Crystal & System & Theory & Remark & net reaction energy with reactants and products at infinite separation [eV] \\
\hline
m-HfO$_2$($\bar{1}$11) with surface hydroxyls present as bridging OH (2.3 nm⁻²) and terminal OH (2.3 nm⁻²) & reaction O-H* + MoOCl4 → O-MoOCl3* + HCl, 1.31 nm² cell & rev-vdW-DF2//r2SCAN+rVV10 & not checked against measurements & -0.77 \\